DFT results

Within r2SCAN meta-GGA, a small electron polaron in skutterudite Co₂Ge₃S₃ (remark: no self-trapped carrier was found) is found to have a self-trapping energy EST of 0.00 eV. A magnesium-site vacancy in AgMgGaSe₃ (Cm, #8) (in the growth that favours it most) was studied in r2SCAN+rVV10 with HSE06 band edges (remark: further charges may be stable), where its formation energy (EF = Eg/2) equals 0.71 eV. Within r2SCAN meta-GGA, the (10-11) surface of ZrTiInN (P-3m1) (ending in half a plane of N over In) is found to have a surface energy per unit area of 1.59 J m-2. A sulfur-site vacancy in Cu₃NbSe₂S₂ (Cmm2, #35) was studied in r2SCAN with HSE06 band edges, where its ZPL position for electron capture by a center of charge +1 equals 1.32 eV, its reorganization energy for electron capture by the q = +1 defect equals 0.38 eV, its avg. phonon energy (e⁻ capture at q = +1) equals 12 meV, its lower bound on the HR factor for electron capture at charge +1 equals 31.1, its configuration-coordinate crossing-point barrier for electron capture by the +1 charge state equals 0.59 eV and its peak emission energy Eem for electron capture at charge +1 (if radiative) equals 0.94 eV. Within r2SCAN meta-GGA, a neutral yttrium-site vacancy in Y₃ZnN (Pnma, #62) (site 8d at 0.24 0.04 0.74, Y-rich) is found to have a formation energy without structural relaxation of 3.67 eV. the FeCo₃Al₂ (100) surface (P4/mmm, #123) (top layer half a layer of FeAl₂, then 3 Co) was studied in r2SCAN meta-GGA, where its work function Φ equals 3.94 eV. Within r2SCAN meta-GGA, a neutral Ba vacancy in BaFe2As2 (I4/mmm) (Ba-rich) is found to have a formation energy without structural relaxation of 3.57 eV and a total magnetic moment change ΔM of 0.0 μB. A nitrogen-for-sulfur substitution in bulk Janus 3R-molybdenum sulfide selenide was studied in r2SCAN+rVV10 with HSE06 band edges, where its no. of unpaired electrons for defect charge 0 equals 1 and its no. of unpaired electrons for defect charge -1 equals 0.00. Within r2SCAN meta-GGA, the MgAg₂Ga (100) surface (Fm3̄m, #225) (top layer 2 Ag, then MgGa and, on the other side, top layer MgGa, then 2 Ag) is found to have an averaged surface energy E_surf of 1.04 J m-2 and a mean direction-averaged surface stress (tensile positive) of 1.6 N/m. Ti migration by the interstitial mechanism in HfO2 (polar orthorhombic, charge +2, unpaired electrons: 2) was studied in r2SCAN meta-GGA (remark: r2SCAN's barrier changed by +0.40 eV from the smaller supercell to the larger, so it may not be converged in the cell's size; If the spin changes on the way, to 0 unpaired electrons, the barrier in r2SCAN could be as low as 2.57 eV; this method missed its lab check), where its migration energy Em parallel to [0 0 1] equals 2.77 eV. Within r2SCAN meta-GGA, Cu2Sb-type MnAlGe (P4/nmm) is found to have a magnetic polarization J of 0.62 T and an electron spin polarisation at εF of 45 %. In the lab, it shows a saturation magnetisation of 0.36 T. The (010) surface of TaNi3 (Pmmn) (ending in 2 Ni over TaNi and, on the other side, ending in TaNi over 2 Ni) was studied in r2SCAN meta-GGA, where its averaged surface energy E_surf equals 2.94 J m-2 and its mean direction-averaged surface stress (tensile positive) equals 2.1 N/m. An aluminum–fluorine defect pair (Al_Zn–F_O) in zincite (zinc(II) oxide) was studied in HSE06 hybrid DFT (remark: shallow levels aren't counted), where its only stable charge state equals 2 e. Within HSE06 hybrid DFT, an interstitial hydrogen atom in MgZnSe₂ (Pmc2₁, #26) is found to have a transition level (−/+) above Ev of 1.84 eV and a transition level (−/+) below Ec of 1.16 eV. The (10-10) surface of BaGeF6 (R-3) (ending in F over F and F, from the bulk band edges) was studied in r2SCAN meta-GGA, where its electron affinity χ equals 2.54 eV. the Sn₂IF₃ (100) surface (Cmcm, #63) (top layer half a layer of Sn₂IF₃, then Sn₂IF₃, from the bulk band edges) was studied in HSE06 hybrid DFT, where its valence band maximum below the vacuum level equals 5.85 eV.